Computed values

Q: What does r2SCAN+rVV10 give for an orthorhombic (Pca2_1) Hf0.5Zr0.5O2(001) ferroelectric capacitor with W(110) electrodes at zero bias (8 cation planes thick, ordered alloy, bcc W strained to fit the film, abrupt single-domain model, polarization counted from cubic fluorite, with Mo in place of all the outermost cations and 1 O added for each outermost cation at its top interface, polarized toward the top interface, at the interface that the polarization points away from) (remark: not checked against measurements)?
A: The Hf(film)–W(electrode) contacts per unit interface area is 13.9 per nm², the length of the shortest contact between hafnium in the film and tungsten in the electrode is 2.94 Å and the mean separation of film Hf and electrode W atoms in contact across the interface is 3.48 Å.